Calculated properties

an M-phase (P21/c) Hf0.5Zr0.5O2 (011) film with 8 layers of metal ions and vacuum on both sides (alternating Hf/Zr layers, coverage of 3 NH3 per 38 Å² surface cell on each side) was studied in r²SCAN+rVV10 (remark: not checked against measurements), where its surface excess stress parallel to the cell edge of length 5.11 Å (positive values indicate tension) equals -0.95 N/m, its τ⊥ (surface stress normal to the 5.11 Å cell edge, tension positive) equals 0.88 N/m and its absolute value of the shear surface stress τxy with x parallel to the 5.11 Å lattice vector equals 0.37 N/m.